DFT results

Task: estimate the r²SCAN+rVV10 result for Ir_Zr in Zr2Si (space group I4/mcm) (1 out of 16).
Answer: ΔE_sub 0.8 eV